First-principles data

With HSE06 hybrid DFT, we obtain for Na3Cu3As2 (R-3m) a calculated band gap of 0.9 eV.
With GGA-PBEsol, we obtain for ScZrMo2C4 (P-3m1) a calculated band gap of 0.0 eV.
With r2SCAN meta-GGA, we obtain for CsScSn (P4/nmm) a calculated band gap of 0.8 eV.
Calculations on Ra2LaTaO6 (I4/m) with r2SCAN meta-GGA yield a calculated band gap of 4.0 eV.
Calculations on mercury(II) metavanadate (C2/m) with r2SCAN meta-GGA yield a calculated band gap of 2.7 eV.
Calculations on LiInSeS (Pmm2) with HSE06 hybrid DFT yield a calculated band gap of 2.3 eV.
With GW (G₀W₀@r²SCAN), we obtain for Sr(ClO2)2 (Amm2) a calculated band gap of 5.0 eV.
Calculations on RbNa2BP2 (I4/mmm) with DD-RSH-CAM with spin-orbit coupling yield a calculated band gap of 3.3 eV.
With r2SCAN meta-GGA, we obtain for V8H3 (I-4m2) a calculated band gap of 0.0 eV.
With HSE06 hybrid DFT, we obtain for Rb2PtO (P4/mmm) a calculated band gap of 0.1 eV.
With r2SCAN meta-GGA, we obtain for Sr2AlSbO6 (P-3m1) a calculated band gap of 3.8 eV.
Calculations on NaEuPt6B2 (P6/mmm) with r2SCAN meta-GGA yield a calculated band gap of 0.0 eV.
Calculations on Li4Si7O16 (Fmm2) with r²SCAN+rVV10 yield a calculated band gap of 5.8 eV.
With r2SCAN meta-GGA, we obtain for SrSiTeO6 (P312) a calculated band gap of 4.3 eV.
With HSE06 hybrid DFT, we obtain for sodium hexafluoroyttrate (Fm-3m) a calculated band gap of 7.3 eV.
Calculations on Zr2InC MAX phase with r2SCAN meta-GGA yield a calculated band gap of 0.0 eV.
With HSE06 hybrid DFT, we obtain for YBiCu2S4 (P3m1) a calculated band gap of 1.4 eV.
Calculations on Na5CaSnSb (P-6m2) with G0W0 with spin-orbit coupling yield a calculated band gap of 0.8 eV.
With r2SCAN meta-GGA, we obtain for Dy2Tl5In (Amm2) (remark: 4f levels left out) a calculated band gap of 0.0 eV.
With DD-r²SCANH with spin-orbit coupling, we obtain for Li3GaAl2O6 (C2/m) a calculated band gap of 9.2 eV.
With r²SCAN+rVV10, we obtain for Na7InS3 (P4/nmm) a calculated band gap of 0.0 eV.
With HSE06 hybrid DFT, we obtain for Hg3GaSn2F9 (P-1) a calculated band gap of 2.1 eV.
Calculations on ThTiCl8 (C2) with HSE06 hybrid DFT yield a calculated band gap of 3.5 eV.
With G0W0 with spin-orbit coupling, we obtain for LiSb3O4Br2 (P1) a calculated band gap of 3.8 eV.
As measured, HfS2 (P-3m1) has a band gap of 1.96 eV (n-type). Calculations on HfS2 (R-3m) with r2SCAN meta-GGA yield a calculated band gap of 1.6 eV.
With rev-vdW-DF2, we obtain for PbGeBr2Cl2 (P1) a calculated band gap of 2.6 eV.
With an optimally tuned hybrid with spin-orbit coupling, we obtain for La2BeO4 (P21/c) a calculated band gap of 6.2 eV.
With HSE06 hybrid DFT, we obtain for Tl2PtI6 (Fm-3m) a calculated band gap of 1.0 eV.
With GGA-PBEsol, we obtain for KAlSi2O6 (P2_1) a calculated band gap of 4.8 eV.
With r²SCAN+rVV10, we obtain for rubidium zinc phosphate (P2_1) a calculated band gap of 4.4 eV.
Calculations on tetragonal zircon BiVO4 (I41/amd) with HSE06 hybrid DFT yield a calculated band gap of 3.7 eV.
With HSE06 hybrid DFT, we obtain for TlTiSbO6 (P312) a calculated band gap of 3.0 eV.